Computed values

Task: estimate the ωB97X-D3(BJ) result for gaseous SnMeI⁺ (doublet, cation of: iodo(methyl)tin).
Answer: Sn–C separation 2.172 Å, Sn–I separation 2.566 Å and θ(C–Sn–I) 115 deg

Q: What does harmonic transition-state theory on r2SCAN+rVV10//rev-vdW-DF2 give for adsorbed MoCl4 + adsorbed H → adsorbed MoCl3 + adsorbed HCl on Si-terminated tetragonal MoSi2(112) (remark: the same calculation in rev-vdW-DF2 missed its lab check on barriers; the barrier may be too low, as DFT didn't follow the whole path)?
A: The log₁₀(k1/s⁻¹), forward step, per site with θ = 1 for each adsorbed reactant, T = 200 °C is -4.0, the log₁₀(k1/s⁻¹), forward step, per site with θ = 1 for each adsorbed reactant, T = 300 °C is -0.9, the log₁₀(k1/s⁻¹), forward step, per site with θ = 1 for each adsorbed reactant, T = 400 °C is 1.2 and the log₁₀(k_−1/s⁻¹), reverse step, per site with θ = 1 for each reacting adsorbate, T = 300 °C is -4.2.

Q: What does r2SCAN give for an In atom (bonded to 6 O; 3.43 Å from the defect) at interstitial H (charge +1; as a hydroxyl; nearest metals Ga at 2.4 Å, In at 2.4 Å, In at 2.7 Å, Zn at 2.8 Å and Zn at 3.0 Å) in amorphous In-Ga-Zn-O (In:Ga:Zn = 2:1:2) (remark: not checked against measurements; a learned potential made the glass; without the cell's charged background, about 0.2 eV higher per unit of positive charge; with the core hole its sign may differ)?
A: The initial-state In 1s core-level shift (CLS) from the mean In binding energy in the defect-free film is -0.24 eV and the initial-state contribution to the In 1s binding energy shift, referenced to the same atom with no defect present is 0.25 eV.

Q: What does PBEsol ΔSCF on r2SCAN+rVV10 geometries give for a surface Ni atom (bonded to 4 Si, and to Cl of the adsorbate; 0.1 Å above the adsorbate-free surface's top heavy atom) beside reacted AlMeCl2 (split into AlCl2 (on Ni and Si) and CH3 (on Si)) on NiSi(010) (clean surface, Pnma indexing, b = shortest axis) (coverage 0.89 per nm²) (remark: its lab check passed, but had no case like this; the thin slab distorts; the surface is metastable, as it has a lower form; its calibration, in a metal, may not carry over; other products may be lower)?
A: The Fermi-referenced Ni 2p3/2 XPS binding energy calibrated to a single measured peak is 852.73 eV.

Task: estimate the harmonic transition-state theory on r2SCAN+rVV10//rev-vdW-DF2 result for the reaction (CH3)3CNH2* + O* → CH3C(CH2)(CH3)NH2* + OH* on W(110) (remark: the same calculation in rev-vdW-DF2 missed its lab check on barriers).
Answer: log₁₀(k1/s⁻¹), forward step, per site with θ = 1 for each adsorbed reactant, T = 200 °C -2.3, log₁₀(k1/s⁻¹), forward step, per site with θ = 1 for each adsorbed reactant, T = 300 °C 0.2, log₁₀(k1/s⁻¹), forward step, per site with θ = 1 for each adsorbed reactant, T = 400 °C 1.9 and log₁₀(k_−1/s⁻¹), reverse step, per site with θ = 1 for each reacting adsorbate, T = 300 °C 5.9

Q: What does r2SCAN molecular dynamics give for one impact of a neutral 50 eV Ar atom on pristine (-111) facet of m-HfO2 (incident along the normal, aimed at a point 0.1 Å from the highest atom, which is O, on a line that passes 0.10 Å from O at the top and 1.82 Å from Hf 0.9 Å below the top, slab at 0 K, depths below the host's highest atom, negative above it) (remark: one trajectory, not a mean)?
A: The kinetic energy carried by the projectile 30.8 fs into the trajectory is 2.15 eV, the kinetic energy carried by the projectile 61.9 fs into the trajectory is 0.82 eV, the kinetic energy carried by the projectile 90.6 fs into the trajectory is 1.18 eV, the kinetic energy carried by the projectile 115.9 fs into the trajectory is 1.39 eV, the kinetic energy carried by the projectile 163.7 fs into the trajectory is 1.43 eV and the kinetic energy carried by the projectile 189.3 fs into the trajectory is 1.41 eV.

Task: estimate the HSE06-D3(BJ) result for the band of the Si-N stretch of NH2 bonded to Hf and Si (mixed with the motion of the slab's own bonds; 2 modes per cell) at the reacting site after the step N-H* + HfCl4 → N-HfCl3* + HCl on α-cristobalite SiO2(101) with 4.9 NH2 per nm² (1.6 nm² cell) (remark: such values missed their lab check in r2SCAN+rVV10; one of several forms of this termination; the product may have lower forms).
Answer: intensity-weighted mean harmonic frequency 837 1/cm

Task: estimate the RPBE//r2SCAN+rVV10 result for the reaction H* + H* → H2(g) (recombinative desorption) at the two atoms of one dimer (Si-H and Si-H) on H-covered Si(001)-2×1, with one Sn atom in the nearest like top site that isn't bonded to the site (2.36 nm² cell) (remark: r2SCAN+rVV10 missed its lab check on barriers).
Answer: forward activation energy 2.53 eV and reverse reaction barrier relative to the adsorbed product state 0.69 eV

Task: estimate the rev-vdW-DF2//r2SCAN+rVV10 result for the reaction Si-H* + SiMe3(OMe) → Si-SiMe3* + MeOH (ligand exchange on a hydrogen-ended surface) on dimerized Si(100)-(2×1), θ(H) = 1 ML, one H on every dimer atom (1.18 nm² cell) (remark: not checked against measurements).
Answer: reactant adsorption energy (negative if bound) -0.35 eV, reaction energy after desorption of the gaseous product, relative to the separated reactants 0.57 eV, E_rxn with the gaseous product still adsorbed, relative to the separated reactants 0.33 eV and E_des of the gaseous product 0.23 eV

Q: What does DD-PBE0 give for N on O's site in amorphous InGaZnO4 (at an O site originally bonded to Zn at 1.91 Å, In at 2.16 Å, In at 2.16 Å, In at 2.29 Å) (remark: a learned potential made the glass; not checked against measurements, and a related check on crystals missed; one site in one model)?
A: The (+1/−1) thermodynamic transition level below the conduction band edge is 1.58 eV and the (+1/−1) thermodynamic transition level above the valence band edge is 1.85 eV.

Q: What does rev-vdW-DF2 give for an AbbA BccB-stacked parallel InSe bilayer (at -1% biaxial strain, sites lettered from the bottom, anions in capitals) (remark: not checked against measurements)?
A: The electrostatic potential jump from the vacuum below to the vacuum above is -13.7 mV, the rigid-layer shear mode frequency is 12.7 1/cm, the layer-breathing phonon frequency with the layers treated as rigid is 23.0 1/cm and the average electrostatic potential at the top-layer atoms relative to the bottom-layer atoms is -13.5 mV.

Task: estimate the CCSD(T)//ωB97X-D3(BJ) result for dissociative electron capture by gaseous SeI3 to give SeI2⁻ and atomic iodine (remark: not checked against measurements).
Answer: Eth (thermochemical, 0 K) -2.20 eV

Q: What does r2SCAN+rVV10 give for a short-circuited metal-ferroelectric-metal capacitor with (001)-oriented Pca21 Hf0.5Zr0.5O2 and CoSi2(110) electrodes (8 cation planes thick, ordered alloy, fluorite-type CoSi2 strained to fit the film, abrupt single-domain model, polarization counted from cubic fluorite, planes counted from the interface that the polarization points away from) (remark: not checked against measurements)?
A: The local density of states at the Fermi energy in cation plane 7 is 0.0056 per eV per cation and the local density of states at the Fermi energy in cation plane 8 is 0.095 per eV per cation.

Task: estimate the HSE06 on r2SCAN+rVV10 geometries result for an antiparallel bilayer of ZrSe2 in AbC AcB stacking (under a vertical pressure of 1 GPa, sites lettered from the bottom, anions in capitals) (remark: not checked against measurements).
Answer: average electrostatic potential at the top-layer atoms relative to the bottom-layer atoms 52.5 mV

Task: estimate the r2SCAN result for an intact H2 molecule in the interstitial space of amorphous In–Ga–Zn oxide (In/Ga/Zn = 2/3/1) (mean over sites beside voids, Fermi level at the conduction band minimum, against H2 gas) (remark: a learned potential made the glass; not checked against measurements).
Answer: defect formation energy (DFE) for q = 0, H2 in molecular form 0.16 eV

Q: What does HSE06 on r2SCAN geometries give for an O atom (bonded to 2 In, 1 Ga and 1 Zn at 1.89 to 2.28 Å) in amorphous In-Ga-Zn-O (In:Ga:Zn = 1:1:4) (defect-free, quenched sample 3) (remark: such values missed their lab check; a learned potential made the glass; the sign means little, as η is near 1)?
A: The nuclear quadrupole coupling constant C_Q of ¹⁷O is -2.24 MHz.